DFT results

Formula  Symmetry  System  Functional  Surface energy [J/m2]
Nb-Be compound NbBe4  I4/mmm  (211)-oriented surface  r²SCAN  3.05
lutetium platinum boride LuPt2B  P6222  (20-21)-oriented surface  r²SCAN  1.92
iron aluminum silicide Fe5Al4Si  C2/m  (10-2)-oriented surface  r²SCAN  1.78
scandium gold nitride Sc3AuN  Imma  (100)-oriented surface  r²SCAN  1.69